Computed values

Crystal; Space group; Method; Remark; Energy of mixing from CsGaBiH and CsAlBiH in the P3m1 structure [meV/atom]
rhombohedral Bi3GaAl2Cs3H3; R3, rhombohedral; HISS+SOC; doubtful: the reference from which the result counts may be unsound; 2.540